Simulation summary

- PtSi on Si(111), with segregated Ti: r²SCAN γ_int 0.51 J/m^2
- GaAs/In0.1875Ga0.8125As0.3125P0.6875 heterojunction, pseudomorphic on GaAs(110): HSE06 + spin-orbit coupling conduction band step from the first layer to the second layer 0.130 eV, valence band step from the second layer to the first layer 0.256 eV, computed band gap Eg of the first layer 1.304 eV, computed band gap Eg of the second layer 1.690 eV
- W3Al on amorphous Al2O3: r²SCAN (remark: a learned potential made the glass; this method failed a lab check: effective work function on HfO₂) effective work function 3.822 eV
- P-4m2 InGaP2(112) [zincblende (110)] on R32 Ga7Te10(01-12): r2SCAN+rVV10 with HSE06 band edges valence band step from the substrate to the film -0.14 eV, conduction band step from the substrate to the film 0.15 eV
- MoIr3–AlGaAs2(001) interface: r2SCAN with HSE06 band edges (remark: this method failed its lab check) φBn 1.04 eV, φBp 0.70 eV
- orthorhombic LaScO3(100)/fcc Pd(110) junction: r2SCAN+rVV10 (remark: an idealized interface; this method failed its lab check) inverse interface capacitance (electronic response only) 0.6 m²/F, clamped-ion EOT penalty 0.2 Å
- hexagonal C(0001)/AlB2-type YSi2(10-10) junction: r2SCAN+rVV10 W_sep 0.31 J/m^2, d_min (film–substrate) 3.43 Å, Φ(film) − Φ(substrate) -0.13 eV
- rutile CoF2(100)/scheelite-type HfGeO4(001) junction: r2SCAN+rVV10 W_sep 1.40 J/m^2, d_min (film–substrate) 1.98 Å, interfacial dipole energy 0.70 eV
- rhombohedral SrCN2(01-12)/palmierite-type Ba3P2O8(0001) junction: r2SCAN+rVV10 W_sep 0.47 J/m^2, d_min (film–substrate) 2.72 Å, interfacial dipole energy 1.31 eV
- crystalline Ta3WC4/amorphous HfO2 interface: r²SCAN (remark: a learned potential made the glass; this method failed its lab check) effective work function 3.942 eV
- perovskite YScO3(100)/cubic AlP(110): r2SCAN+rVV10 with HSE06 band edges valence band step from the substrate to the film -2.14 eV, conduction band step from the substrate to the film 1.90 eV
- tetragonal SrNb4O6(001)/tetragonal HfO2(001) junction: r2SCAN+rVV10 d_min (film–substrate) 2.46 Å, interfacial dipole energy -1.74 eV
- tetragonal BiOF(001)/tetragonal BaTiO3(100) junction: r2SCAN+rVV10 W_sep 0.70 J/m^2, d_min (film–substrate) 2.18 Å, interfacial dipole energy -1.01 eV
- trigonal CaMg2Sb2(0001)/monoclinic Cu2SiSe3(010) junction: r2SCAN+rVV10 W_sep 0.71 J/m^2, d_min (film–substrate) 2.52 Å, interfacial dipole energy -1.29 eV
- half-Heusler NbFeSb(110)/M-LiTa3O8(110): r2SCAN+rVV10 with HSE06 band edges valence band step from the substrate to the film 3.92 eV, conduction band step from the substrate to the film 0.27 eV
- CaAg–3C-SiC(110) interface: r2SCAN with HSE06 band edges (remark: this method failed its lab check) φBn 0.96 eV, φBp 1.26 eV
- bcc Mo(111)/rhombohedral Bi4Se3(0001) junction: r2SCAN+rVV10 W_sep 2.10 J/m^2, d_min (film–substrate) 2.86 Å, Φ(film) − Φ(substrate) -0.43 eV
- In(101) on Ta-ended Ta2N(0001) (ε-Fe2N structure): r2SCAN+rVV10 W_sep 3.04 J/m^2, adhesion energy Wad (capped at twice the metal's surface energy) 1.03 J/m^2, Young's contact angle 0 deg, interlayer distance at the interface 2.39 Å
- orthorhombic TiGe2(010) contact on cubic KCl(110): r2SCAN+rVV10 with HSE06 band edges (remark: this method failed a lab check: a barrier's change between two metals on one substrate) φBn 2.02 eV, φBp 4.57 eV
- cubic CdSe(110)/zinc-blende ZnTe(110): r2SCAN+rVV10 with HSE06 band edges (remark: this method missed its lab check) conduction band step from the substrate to the film -1.46 eV; vs experimental value: the interface of ZnTe with CdSe: conduction band offset = 1.35 eV (ZnTe's edge is the higher, film)
- monoclinic AlNbO4(001)/rhombohedral CuInO2(11-20): r2SCAN+rVV10 with HSE06 band edges valence band step from the substrate to the film -3.25 eV, conduction band step from the substrate to the film 0.18 eV
- MoRh3–4H-SiC(000-1) interface: r2SCAN with HSE06 band edges (remark: this method failed its lab check) φBn 1.12 eV, φBp 2.02 eV
- P4/mmm NbIr(101) on P63/mmc MgMoN2(0001): r2SCAN+rVV10 d_min (film–substrate) 2.68 Å, interfacial dipole energy 0.94 eV
- I-42d AgAlTe2(110) on I-42d CuInTe2(110), fit 3: HSE (remark: this method missed its lab check) valence band step from the substrate to the film -0.47 eV, conduction band step from the substrate to the film 0.65 eV
- A15 Nb3Te(100)/tetragonal Ba2HfS4(001) junction: r2SCAN+rVV10 (remark: this method failed a lab check: work of separation) W_sep 1.22 J/m^2
- amorphous Si0.8Ga0.2O1.9 on top of InAs: dielectric-dependent PBE0 (remark: a learned potential made the glass; this method failed its lab check) computed Eg of the dielectric 8.219 eV
- Bi(0001) coating on SrHfO3(001): r2SCAN+rVV10 with HSE06 band edges φBn 2.45 eV
- rhombohedral LiPb(01-12)/wolframite InNbO4(010) junction: r2SCAN+rVV10 (remark: this method failed a lab check: work of separation) W_sep 1.19 J/m^2
- MoSi2 on AlP(001): r2SCAN with HSE06 band edges (remark: this method failed a lab check: a barrier's change between two contacts on one III–V crystal; this method failed a lab check: a barrier's change between two nitrides or other such compounds on Si or Ge) φBn 0.73 eV, φBp 1.52 eV
- Fm-3m Ni(100) on Fm-3m ScB12(100): r2SCAN+rVV10 W_sep 4.33 J/m^2, d_min (film–substrate) 2.02 Å, Φ(film) − Φ(substrate) 1.05 eV
- vertical SnS/ZrNCl heterostructure of monolayers: HSE06 with r2SCAN's spin-orbit shift (remark: unreliable, as it has next to no gap) computed band gap Eg of the bottom layer 2.881 eV, computed band gap Eg of the top layer 2.126 eV
- Be(0001) coating on WO3(−101): r2SCAN+rVV10 interlayer distance at the interface 1.01 Å